With DFT (LDA), we obtain for MoWSe4 (P-6m2, No. 187) (-1.2% biaxial strain in the (0001) plane) a strain energy per atom of 4.640 meV per atom and a direction-averaged in-plane stress σip (positive for tension) of -3.025 GPa. Calculations on PtNiGe2 (P21/m) (+1.5% biaxial strain in the (001) plane, other dimensions held) with MACE-MPA-0 (machine-learned potential) yield a strain energy per atom of 6.283 meV per atom and a direction-averaged in-plane stress σip (positive for tension) of 4.178 GPa. Calculations on PbS2 (I4/mcm, No. 140) (-1% biaxial strain in the (100) plane) with SevenNet-l3i5 (machine-learned potential) yield a strain energy per atom of 0.827 meV per atom and a direction-averaged in-plane stress σip (positive for tension) of -0.559 GPa. With DFT-PBEsol, we obtain for ZnSr2TeO6 (C2/m, No. 12) (+0.75% biaxial strain in the (001) plane) a strain energy per atom of 0.926 meV per atom and a direction-averaged in-plane stress σip (positive for tension) of 1.805 GPa. With DFT-PBEsol, we obtain for Ga3AlAs4 (Cm) (-0.5% biaxial strain in the (001) plane) a strain energy per atom of 0.469 meV per atom and a direction-averaged in-plane stress σip (positive for tension) of -0.667 GPa. Calculations on Ga6InSb7 (R3m, No. 160) (+1% uniaxial strain along [11-20]) with DFT-PBE yield a strain energy per atom of 0.543 meV per atom and a tension-positive uniaxial stress of 0.599 GPa. With DFT-PBEsol, we obtain for PdSeS (P21/c, No. 14) (+0.75% shear strain between [010] and [100]) a strain energy per atom of 0.016 meV per atom and a shear stress component of 0.038 GPa. Calculations on CuI (P4/nmm, No. 129) (+1% uniaxial strain along [110]) with PBE+D3(BJ) yield a strain energy per atom of 0.017 meV per atom and a tension-positive uniaxial stress of 0.026 GPa.